Computed values

Calculations on a (110) slab of NaCl-type strontium sulfide (12.7 Å film) with r²SCAN yield a mean distance to the nearest neighbour of 2.934 Å, a distance between the film's outermost nuclei of 10.60 Å and a shortest distance between two atoms of 2.890 Å.
Calculations on a sheet of ZrSnS2Se2 [Pm] (2 layers) with r2SCAN+D3(BJ) yield a mean distance to the nearest neighbour of 2.595 Å, a height between the outermost atoms of 9.313 Å and a mean spacing of the layers of 6.118 Å.
Calculations on a (11-20) slab of Tl3AsSe3 (thallium arsenic selenide) [R3m] (14.6 Å film) with PBEsol yield a mean distance to the nearest neighbour of 2.676 Å, a distance between the film's outermost nuclei of 13.53 Å and a shortest distance between two atoms of 2.378 Å.
With PBEsol, we obtain for a (110) film of GaP (about 8 Å thick, with As for the outermost P) a mean distance to the nearest neighbour of 2.348 Å, a height between the outermost atoms of 6.499 Å and a distance from a replaced site to the nearest atom of the rest of the film of 2.397 Å.
With PBEsol, we obtain for a (11-20) slab of ordered AlP0.5As0.5 [R3m] (9.9 Å film) a mean distance to the nearest neighbour of 2.378 Å, a distance between the film's outermost nuclei of 8.521 Å and a shortest distance between two atoms of 2.314 Å.
With PBE, we obtain for the (100) surface of KNiFeAs2 [I-4m2] (5.7 Å film) (remark: doubtful) a mean distance to the nearest neighbour of 2.513 Å, a distance between the film's outermost nuclei of 4.382 Å and a shortest distance between two atoms of 2.249 Å.
Calculations on a (010) slab of vanadium tantalum oxide (VTaO4) [Cmmm] (13.3 Å film) with PBEsol yield a mean distance to the nearest neighbour of 1.946 Å, a distance between the film's outermost nuclei of 12.67 Å and a shortest distance between two atoms of 1.870 Å.
Calculations on a (001) slab of rock-salt lead selenide (18.6 Å film) with PBE yield a mean distance to the nearest neighbour of 2.927 Å, a distance between the film's outermost nuclei of 15.46 Å and a shortest distance between two atoms of 2.887 Å.
Calculations on a (100) slab of ordered Sc0.5In0.5N [C2/m] (20.6 Å film) with PBEsol yield a mean distance to the nearest neighbour of 2.238 Å, a distance between the film's outermost nuclei of 18.34 Å and a shortest distance between two atoms of 2.135 Å.
With PBEsol, we obtain for a slab cut parallel to the (111) plane of intermetallic La3Mg (about 12 Å thick, with Y for the outermost La) a mean distance to the nearest neighbour of 3.366 Å, a height between the outermost atoms of 8.494 Å and a distance from a replaced site to the nearest atom of the rest of the film of 3.343 Å.
With PBE, we obtain for a (110) slab of lead germanide (PbGe) [F-43m] (9.1 Å film) a mean distance to the nearest neighbour of 2.785 Å, a distance between the film's outermost nuclei of 7.586 Å and a shortest distance between two atoms of 2.762 Å.
Calculations on the (100) surface of Ti4CN [I-4m2] (8.3 Å film) with PBEsol yield a mean distance to the nearest neighbour of 2.035 Å, a distance between the film's outermost nuclei of 6.475 Å and a shortest distance between two atoms of 1.994 Å.